Simulation summary

DFT-PBEsol predicts that Zn₄S₂SeTe in No. 156 (remark: doubtful: the gap is so narrow that the bands may be inverted) has a hole mass (harmonic mean over directions) of 0.246 m_e.